DFT results

Calculations on orthorhombic CoAs₂ (space group No. 43) with r2SCAN meta-GGA yield a density ρ of 7.53 g cm⁻³, a decomposition energy (negative if stable) of 8 meV atom⁻¹ and an energy of cohesion of 3.76 eV per atom. When CoAs2 (monoclinic, P21/c) is measured, the density is 7.2 g/cm³ (298 K). Calculations on tetragonal LiAg₂NbSe₄ (space group No. 111) with r2SCAN meta-GGA yield a magnetization M of 0.00 μB per atom. Calculations on calcite-type AlBO₃ (space group No. 167) with r2SCAN0 yield a computed E_g^dir of 9.52 eV, a density ρ of 3.67 g cm⁻³ and a decomposition energy (negative if stable) of 1 meV atom⁻¹. With r2SCAN meta-GGA, we obtain for orthorhombic TaOsSi (space group No. 62) a formation energy from the elements of -0.61 eV per atom. With DFT (PBE), we obtain for Y2Cu9Al8 (space group R-3m) a magnetization M of 0.00 μB per atom. With r2SCAN+rVV10, we obtain for trigonal CsBi₂CuS₄ (space group No. 164) a magnetization M of 0.00 μB per atom. With r2SCAN+rVV10, we obtain for tetragonal RbPt₂Sb₂ (space group No. 139) a magnetization M of 0.00 μB per atom. With HSE06+D3, we obtain for hexagonal BaPb₂I₆ (space group No. 187) a magnetization M of 0.00 μB per atom. Calculations on LaCu2Pd4O8 (space group I4/mmm) with r2SCAN meta-GGA yield a formation energy from the elements of -1.13 eV per atom. Calculations on ScAuAl (space group P-62c) with r2SCAN meta-GGA yield a bulk elastic modulus of 116 GPa. With DFT (PBE), we obtain for tetragonal CeBe₄N₄ (space group No. 87) a computed energy band gap of 0.93 eV. Calculations on monoclinic Pt₂BrCl₃ (space group No. 4) with r2SCAN+D4 yield a density ρ of 6.52 g cm⁻³. With r2SCAN meta-GGA, we obtain for orthorhombic CdTcO₃ (space group No. 62) a largest local moment of 1.59 μB, a volume magnetization μ_0M of 0.00 T and a ferromagnetic stabilization energy relative to the lowest competing magnetic order of -185 meV per magnetic atom. Calculations on rhombohedral LiGdTe₂ (space group No. 166) with r2SCAN meta-GGA yield a modulus of rigidity of 19.3 GPa and a modulus of elasticity of 49 GPa. Calculations on orthorhombic TbIrGe (space group No. 62) with DFT (PBE) yield a formation energy from the elements of -0.91 eV per atom. With r2SCAN+rVV10, we obtain for rhombohedral CaPb(CN₂)₂ (space group No. 166) a formation energy from the elements of -0.48 eV per atom.